First-principles data

We ran r2SCAN molecular dynamics on the recoil ejection of TiF from the surface of initially clean TiN(100) surface with F added to a coverage of 2.8 × 10¹⁴ cm⁻² (whole TiF group kicked along the outward surface normal, 5 Ti–N bonds to the surface, group's Ti atom 1.82 Å below the topmost atom, 0.71 nm² cell, 0 K) (remark: not checked against measurements) and found that its outward kinetic energy left to the TiF once it has escaped (estimated after a recoil of 8.526 eV) is 0.05 eV, its outward kinetic energy left to the TiF once it has escaped (estimated after a recoil of 8.995 eV) is 0.46 eV and its outward kinetic energy left to the TiF once it has escaped (estimated after a recoil of 11.86 eV) is 3.30 eV.